r2SCAN+U run on orthorhombic SrV2O(PO4)2 (space group Pnma), (001) surface, terminated by O over O and VO2P, from the bulk band edges finished: electron affinity = 5.10 eV
r2SCAN run on MgVN2 (space group P2/c), (111) surface, ending in MgVN2 over MgVN2, from the bulk band edges finished: electron affinity = 3.10 eV
r2SCAN run on rhombohedral Sr4AgF10 (space group R-3m), (01-15) surface, terminated by 5 F over Sr4Ag, from the bulk band edges finished: electron affinity = 6.08 eV
HSE06 run on orthorhombic HgP2 (space group Pna21), (110) surface, terminated by Hg over HgP2, from the bulk band edges finished: electron affinity = 3.25 eV